DFT results

Q: What does PBE give for K3NaLi4S4 (P-43m)?
A: The formation energy per atom is -1.0 eV per atom.

Q: What does PBE give for ordered KBr0.5I0.5 (P4/mmm)?
A: The formation energy per atom is -1.6 eV per atom.